Calculated properties

At the GGA-PBEsol level, MgZn7S4O4 (space group Cm) shows a bulk elastic modulus of 99 GPa.
At the HSE level, MgSc3O (space group Pm-3m) shows a mean density of states in a window of roughly ±0.2 eV centred on E_F of 0.426 states/eV per atom.
According to vdW-DF-cx, Hg5ZnSe2Te4 (space group No. 156) (remark: doubtful: it includes the strain energy of another functional's geometry) has a formation enthalpy of -0.12 eV per atom.
According to PBEsol+SOC, Hg2CuTi-type Ti2CoGa has a mean density of states in a window of roughly ±0.2 eV centred on E_F of 0.903 states/eV per atom, a maximum local spin moment of 1.098 Bohr magnetons and a magnitude of the largest atomic orbital magnetic moment of 0.022 Bohr magnetons.